Simulation summary

orthorhombic Pb3O4 [Pbam, No. 55], at 6 gigapascals / PBEsol / calculated smallest direct gap: 0.997 eV
C4H8N2O2Se [P-1], +0.5% biaxial strain in the (010) plane / rVV10 (remark: doubtful) / mean electron mass: 3.35 electron masses
cubic Zr3TiO8 [P-43m, No. 215], -2.4% equibiaxial strain in (001) / PBEsol+DMFT / calculated band gap: 4.88 eV
tetragonal CaAg6Ge2 [P4/mmm, No. 123] / WC / density of states within about 0.2 eV of the Fermi level: 0.251 states/eV per atom
monoclinic C6H10Te6 [C2, No. 5], at 6 gigapascals / r2SCAN+D3(BJ) / volume: 12.9 Å³ per atom
monoclinic LaY5As6 [C2/m, No. 12] / BEEF-vdW / density of states within about 0.4 eV of the Fermi level: 0.120 states/eV per atom
NiAs-type ZrTe [P63/mmc, No. 194] / PET-OMat-S (machine-learned potential) / energy relative to the I41md structure: 66.42 meV/atom
Sc3Ag3ReSe8 [R-3m] / r2SCAN / calculated band gap: 0.61 eV
rhombohedral Mg3Be2Se4Te [R3m, No. 160] / r2SCAN / volume: 23.7 Å³ per atom
monoclinic Ti2HfS4Se2 [Cm, No. 8], at 2 gigapascals / HSE06+D3(BJ) / calculated band gap: 0.58 eV
C10H4F2O2Te [Pnma] / r2SCAN+rVV10 (remark: doubtful) / mean electron mass: 2.35 electron masses
tetragonal ScZr4TiSi4 [P4/m, No. 83] / vdW-DF3-opt2 / volume: 18.0 Å³ per atom